At the vdW-DF2 level, monoclinic InSe [C2/m] (uniaxial strain ε = -4.5% along [001]) shows a lowest optical phonon at the zone centre (negative if imaginary) of 51.15 cm⁻¹.

According to MACE-MPA-0 (machine-learned potential), NaBHfO4 [I-4] (on the lattice of NaBTiO4) has a lowest optical phonon at the zone centre (negative if imaginary) of 110.5 cm⁻¹.

At the PBEsol level, tetragonal Sr$_2$IrH$_5$ [I4mm] (uniaxial strain ε = +3.6% along [001]) shows a lowest optical phonon at the zone centre (negative if imaginary) of 109.9 cm⁻¹.

At the r2SCAN level, monoclinic Ta$_5$Pt [C2/m] (+0.75% equibiaxial strain in (100)) shows a lowest optical phonon at the zone centre (negative if imaginary) of 97.78 cm⁻¹.

At the MACE-MPA-0 (machine-learned potential) level, orthorhombic MnPd$_5$ [Cmmm] shows a lowest optical phonon at the zone centre (negative if imaginary) of 107.2 cm⁻¹.

According to SevenNet-l3i5 (machine-learned potential), hexagonal ZrAuCu$_4$ [P6/mmm] has a lowest optical phonon at the zone centre (negative if imaginary) of 68.32 cm⁻¹.

According to MACE-MPA-0 (machine-learned potential), cubic TiFeCoSi [F$\bar{4}$3m] (keeping the CrFeCoSi lattice) has a lowest optical phonon at the zone centre (negative if imaginary) of 283.4 cm⁻¹.

At the r²SCAN+D3(BJ)-ATM level, trigonal Ag$_2$NaTa$_3$O$_9$ [P$\bar{3}$m1] shows a lowest optical phonon at the zone centre (negative if imaginary) of -64.22 cm⁻¹, a mean electronic relative permittivity of 5.379, a long-wavelength refractive index (mean over directions) of 2.319 and a birefringence (extraordinary less ordinary index) of -0.009.

According to N12, Ba3AsCl3 [Pm-3m] has a lowest optical phonon at the zone centre (negative if imaginary) of 15.18 cm⁻¹ and a birefringence (extraordinary less ordinary index) of 0.000.

At the rVV10 level, trigonal TaWS$_2$Se$_2$ [P3m1] (+1% equibiaxial strain in (0001)) shows a lowest optical phonon at the zone centre (negative if imaginary) of 18.97 cm⁻¹.

At the PBEsol level, CaMg2P2 [P-3m1] (-1.2% uniaxial strain along [0001]) shows a lowest optical phonon at the zone centre (negative if imaginary) of 166.4 cm⁻¹, a mean lattice thermal conductivity at 300 K of 8.053 W/(m K), a lattice thermal conductivity across the c axis at 300 K of 8.077 W/(m K), a lattice thermal conductivity along the c axis at 300 K of 8.003 W/(m K) and a mean lattice thermal conductivity at 300 K with a single isotope of each element of 8.257 W/(m K).

At the PBEsol level, tetragonal Al$_6$PAs$_5$ [P$\bar{4}$m2] shows a lowest optical phonon at the zone centre (negative if imaginary) of 64.22 cm⁻¹, a mean electronic relative permittivity of 9.334, a mean lattice thermal conductivity at 300 K of 42.69 W/(m K), a lattice thermal conductivity across the c axis at 300 K of 48.02 W/(m K), a lattice thermal conductivity along the c axis at 300 K of 32.02 W/(m K) and a mean lattice thermal conductivity at 300 K with a single isotope of each element of 42.69 W/(m K).

At the r2SCAN level, triclinic Ag$_2$TaAsO$_6$ [P$\bar{1}$] (keeping the Ag$_2$VAsO$_6$ lattice) shows a lowest optical phonon at the zone centre (negative if imaginary) of 15.98 cm⁻¹, a mean electronic relative permittivity of 4.179 and a long-wavelength refractive index (mean over directions) of 2.044.

According to HSE06, tetragonal LuZnNO [P4/mmm] has a lowest optical phonon at the zone centre (negative if imaginary) of -132.7 cm⁻¹.

At the LDA level, cubic NiGaP [F$\bar{4}$3m] shows a lowest optical phonon at the zone centre (negative if imaginary) of 221.4 cm⁻¹.

At the LDA level, triclinic SeOF$_2$ [P1] (at 1 GPa) shows a lowest optical phonon at the zone centre (negative if imaginary) of 150.7 cm⁻¹.